Simulation summary

gaseous Nb(O)H2, name: dihydridooxoniobium by r²SCAN-D4//ωB97X-D3(BJ) (remark: not checked against measurements) -> vertical ionisation energy (VIE) 8.41 eV, VEA 0.93 eV, adiabatic electron affinity EA_ad 1.45 eV, VDE of the anion 1.91 eV
gaseous InH3(NH3), name: amminetrihydridoindium by ωB97M-V//ωB97X-D3(BJ) (remark: not checked against measurements) -> vertical ionisation energy (VIE) 9.69 eV, adiabatic ionisation energy (cation relaxes to weakly associated fragments) 7.99 eV, electron affinity (adiabatic, anion in loosely held pieces) 0.01 eV, anion VDE (anion is a weakly bound complex of fragments) 1.38 eV
gaseous TaCl5(NHMe2), name: pentachloro(dimethylamine)tantalum by B2GP-PLYP-D3(BJ)//ωB97X-D3(BJ) (remark: not checked against measurements) -> vertical ionisation energy (VIE) 10.30 eV, adiabatic ionisation energy (cation relaxes to weakly associated fragments) 9.04 eV, VEA 1.83 eV, adiabatic electron affinity EA_ad 2.14 eV, VDE of the anion 2.38 eV
gaseous VO(OMe)3, name: trimethoxooxovanadium by PBE0-D3(BJ)//ωB97X-D3(BJ) (remark: not checked against measurements) -> vertical ionisation energy (VIE) 9.56 eV, AIE 9.35 eV, VEA 0.26 eV, adiabatic electron affinity EA_ad 1.40 eV, VDE of the anion 2.44 eV
gaseous MoHF5, name: pentafluorohydridomolybdenum by PBE0-D3(BJ)//ωB97X-D3(BJ) (remark: not checked against measurements) -> vertical ionisation energy (VIE) 12.71 eV, adiabatic ionisation potential (AIP) for forming the rearranged cation 7.97 eV, VEA 2.92 eV, adiabatic electron affinity EA_ad 3.62 eV, VDE of the anion 4.31 eV
gaseous Mo(PMe3)2, name: bis(trimethylphosphine)molybdenum by B2GP-PLYP-D3(BJ)//ωB97X-D3(BJ) (remark: not checked against measurements) -> vertical ionisation energy (VIE) 4.01 eV, AIE 3.93 eV
gaseous Mo(NtBu)Cl2, name: (tert-butylimido)dichloromolybdenum by B2GP-PLYP-D3(BJ)//ωB97X-D3(BJ) (remark: not checked against measurements; spin-contaminated) -> vertical ionisation energy (VIE) 8.10 eV
gaseous Ta(OH)2, name: dihydroxotantalum by CCSD(T)//ωB97X-D3(BJ) (remark: not checked against measurements; a ground state's spin is unsure) -> vertical ionisation energy (VIE) 7.20 eV, AIE 7.08 eV, VEA 0.34 eV, adiabatic electron affinity EA_ad 0.48 eV
gaseous AlMe3(C2H4), name: (ethylene)trimethylaluminium by B2GP-PLYP-D3(BJ)//ωB97X-D3(BJ) (remark: not checked against measurements) -> vertical ionisation energy (VIE) 9.30 eV, AIE 8.29 eV, adiabatic electron affinity EA_ad 0.58 eV, VDE of the anion 1.93 eV
gaseous GaH2(SMe), name: dihydrido(methanethiolato)gallium by PBE0-D3(BJ)//ωB97X-D3(BJ) (remark: not checked against measurements) -> vertical ionisation energy (VIE) 9.20 eV, AIE 8.77 eV, adiabatic electron affinity EA_ad 0.42 eV, VDE of the anion 1.24 eV
gaseous Mg(SH), name: (sulfanyl)magnesium by CCSD(T)//ωB97X-D3(BJ) (remark: not checked against measurements) -> vertical ionisation energy (VIE) 7.29 eV, AIE 7.27 eV, VEA 1.37 eV, adiabatic electron affinity EA_ad 1.47 eV, VDE of the anion 1.54 eV
gaseous GeHMe, name: hydrido(methyl)germanium by B2GP-PLYP-D3(BJ)//ωB97X-D3(BJ) (remark: not checked against measurements) -> vertical ionisation energy (VIE) 8.74 eV, AIE 8.31 eV, VEA 0.65 eV, adiabatic electron affinity EA_ad 0.73 eV, VDE of the anion 0.75 eV
gaseous InH2(AsH3), name: (arsine)dihydridoindium by ωB97M-V//ωB97X-D3(BJ) (remark: not checked against measurements) -> vertical ionisation energy (VIE) 6.71 eV, AIE 5.86 eV, VEA 0.72 eV, adiabatic electron affinity EA_ad 1.33 eV, VDE of the anion 1.82 eV
gaseous SnCl2(NCMe), name: (acetonitrile)dichlorotin by CCSD(T)//ωB97X-D3(BJ) (remark: not checked against measurements) -> vertical ionisation energy (VIE) 9.63 eV, AIE 8.56 eV, VEA 0.40 eV, electron affinity (adiabatic, anion in loosely held pieces) 1.51 eV, anion VDE (anion is a weakly bound complex of fragments) 2.20 eV
gaseous Fe(PF3)3, name: tris(trifluorophosphine)iron by r²SCAN-D4//ωB97X-D3(BJ) (remark: not checked against measurements) -> vertical ionisation energy (VIE) 8.58 eV, AIE 7.53 eV, VEA 1.78 eV
gaseous IrCl(CO), name: carbonylchloroiridium by ωB97M-V//ωB97X-D3(BJ) (remark: not checked against measurements) -> vertical ionisation energy (VIE) 9.74 eV, AIE 9.22 eV, VEA 3.01 eV, adiabatic electron affinity EA_ad 3.15 eV, VDE of the anion 3.30 eV
gaseous Hf(MeCp)2(OMe), name: methoxobis(methylcyclopentadienyl)hafnium by ωB97M-V//ωB97X-D3(BJ) (remark: not checked against measurements) -> vertical ionisation energy (VIE) 5.32 eV, AIE 5.25 eV
gaseous Hf(OH)4, name: tetrahydroxohafnium by PBE0-D3(BJ)//ωB97X-D3(BJ) (remark: not checked against measurements) -> vertical ionisation energy (VIE) 10.52 eV, AIE 10.22 eV
gaseous SiHF, name: fluorosilylene by ωB97M-V//ωB97X-D3(BJ) -> vertical ionisation energy (VIE) 9.67 eV, AIE 9.45 eV, adiabatic electron affinity EA_ad 0.62 eV
gaseous TeO2Br, name: bromodioxotellurium by r²SCAN-D4//ωB97X-D3(BJ) (remark: not checked against measurements) -> vertical ionisation energy (VIE) 10.60 eV, adiabatic ionisation potential (AIP) for forming the rearranged cation 9.61 eV, VEA 3.82 eV, adiabatic electron affinity EA_ad 4.19 eV, VDE of the anion 4.31 eV
gaseous ScHEt2, name: diethylhydridoscandium by B2GP-PLYP-D3(BJ)//ωB97X-D3(BJ) (remark: not checked against measurements) -> vertical ionisation energy (VIE) 8.29 eV, AIE 7.52 eV, AEA (anion rearranges) 0.44 eV, vertical detachment energy of the rearranged anion 0.79 eV
gaseous LaCl2(OMe), name: dichloro(methoxo)lanthanum by r²SCAN-D4//ωB97X-D3(BJ) (remark: not checked against measurements) -> vertical ionisation energy (VIE) 9.46 eV, AIE 9.14 eV, VEA 1.00 eV, adiabatic electron affinity EA_ad 1.06 eV, VDE of the anion 1.18 eV
gaseous Si(iPr)Cl2, name: dichloro(isopropyl)silicon by CCSD(T)//ωB97X-D3(BJ) (remark: not checked against measurements) -> vertical ionisation energy (VIE) 8.19 eV, AIE 7.10 eV, VEA 1.36 eV, VDE of the anion 2.99 eV
gaseous MeCpH, name: 1-methylcyclopentadiene by CCSD(T)//ωB97X-D3(BJ) -> vertical ionisation energy (VIE) 8.35 eV, AIE 8.12 eV
gaseous Si2, name: disilicon by CCSD(T)//ωB97X-D3(BJ) (remark: not checked against measurements) -> vertical ionisation energy (VIE) 7.87 eV, VEA 2.14 eV, VDE of the anion 2.21 eV
gaseous FeCl(CO)2, name: dicarbonylchloroiron by B2GP-PLYP-D3(BJ)//ωB97X-D3(BJ) (remark: not checked against measurements; a ground state's spin is unsure; spin-contaminated) -> vertical ionisation energy (VIE) 8.15 eV, AIE 7.69 eV, VEA 1.45 eV, adiabatic electron affinity EA_ad 1.92 eV
gaseous WO2Me2, name: dimethyldioxotungsten by ωB97M-V//ωB97X-D3(BJ) (remark: not checked against measurements) -> vertical ionisation energy (VIE) 10.94 eV, AIE 10.60 eV, VEA 0.82 eV, adiabatic electron affinity EA_ad 1.31 eV, VDE of the anion 1.99 eV
gaseous CH2Br2, name: dibromomethane by PBE0-D3(BJ)//ωB97X-D3(BJ) -> vertical ionisation energy (VIE) 10.18 eV
gaseous SiMe3(iPr), name: isopropyltrimethylsilane by r²SCAN-D4//ωB97X-D3(BJ) (remark: not checked against measurements) -> vertical ionisation energy (VIE) 9.12 eV, AIE 8.15 eV
gaseous OSiMe3, name: trimethylsiloxyl radical by CCSD(T)//ωB97X-D3(BJ) (remark: not checked against measurements) -> vertical ionisation energy (VIE) 10.27 eV, adiabatic ionisation potential (AIP) for forming the rearranged cation 6.00 eV, VEA 2.47 eV, VDE of the anion 3.51 eV
gaseous BCl3(OMe2), name: trichloro(dimethyl ether)boron by r²SCAN-D4//ωB97X-D3(BJ) (remark: not checked against measurements) -> vertical ionisation energy (VIE) 9.77 eV, AIE 9.59 eV, electron affinity (adiabatic, anion in loosely held pieces) 1.95 eV
gaseous InMe2(NC4H8), name: dimethyl(pyrrolidino)indium by PBE0-D3(BJ)//ωB97X-D3(BJ) (remark: not checked against measurements) -> vertical ionisation energy (VIE) 7.24 eV, AIE 6.56 eV, adiabatic electron affinity EA_ad 0.36 eV, VDE of the anion 1.09 eV